Computed values

We ran AM05 on InGa<sub>3</sub>N<sub>3</sub>Sb [Cm, #8] (ε<sub>biax</sub> = +2.4% in the (001) plane, all other strains zero) (remark: doubtful) and found that its near-Fermi-level density of states (DOS, window half-width ≈ 0.2 eV) is 0.139 states/eV per atom and its energy difference ΔE with respect to the unstrained lattice is 8.177 meV/atom. We ran MS-PBEl on Ti2Ag5 [R-3m] (at 12 GPa) and found that its computed band gap is 0.00 eV. We ran HSE06+D3 on cinnabar (mercury(II) sulfide) (under 2 GPa) (remark: doubtful: two programs disagree under rev-vdW-DF2) and found that its volumetric change is -9.682 %. We ran mBJ on Al<sub>4</sub>Si<sub>3</sub>GeO<sub>14</sub> [R-3m, #166] (at the lattice parameters of Sc<sub>4</sub>Si<sub>3</sub>GeO<sub>14</sub>) and found that its computed E<sub>g</sub> (direct) is 4.423 eV. When HfTaAl [P6<sub>3</sub>/mmc, #194] is calculated with rSCAN, the near-Fermi-level density of states (DOS, window half-width ≈ 0.2 eV) is 0.362 states/eV per atom. When CsBiS<sub>2</sub> [R3m, #160] is calculated with evGW0@PBEsol, the computed band gap is 1.99 eV. As measured, CsBiS2 (β, CsSbS2 type, P21/c) has a band gap of 1.43 eV. When MgHg<sub>4</sub>SeTe<sub>4</sub> [Imm2, #44] is calculated with optB88-vdW, the E<sub>form</sub> is -0.36 eV per atom. We ran LDA on V<sub>3</sub>MoC<sub>4</sub> [Imma, #74] and found that its computed band gap is 0.00 eV. When Bi<sub>2</sub>AsTe [R-3m, #166] is calculated with r2SCAN, the a-axis length is 4.515 Å, the c-axis length is 20.48 Å, the ρ is 8.551 g cm⁻³ and the avg. NN distance r<sub>NN</sub> is 3.063 Å. When copper(II) metasilicate [R3c, #161] is calculated with BLYP+D3(BJ), the E<sub>form</sub> is -1.67 eV per atom. When LuCoGaO<sub>4</sub> [Cm, #8] (under 3 GPa) is calculated with r2SCAN+rVV10, the electron effective mass m* is 0.40 m_0. We ran PBEsol on B2 MnPd [Pm-3m] (+2.4% biaxial strain in the (001) plane) (remark: not the ground state) and found that its total magnetic moment per atom is 2.21 Bohr magnetons per atom. We ran r2SCAN on AgZnAlSe3 [Cc] and found that its electron effective mass m* is 0.15 m_0. When Cd<sub>2</sub>HgSe<sub>3</sub> [P3m1, #156] is calculated with r2SCAN, the ρ is 6.285 g cm⁻³, the avg. NN distance r<sub>NN</sub> is 2.662 Å, the a-axis length is 4.356 Å, the c-axis length is 10.65 Å and the mean Se-site bond distance (CN = 4) is 2.666 Å. When Na<sub>3</sub>InCl<sub>6</sub> [R3, #146] (under 2 GPa) is calculated with DD-r2SCANH, the computed band gap is 7.34 eV. When Ti<sub>2</sub>MnPt<sub>2</sub>CuIn<sub>2</sub> [P-4m2, #115] is calculated with r2SCAN (remark: doubtful), the E<sub>form</sub> is -0.51 eV per atom.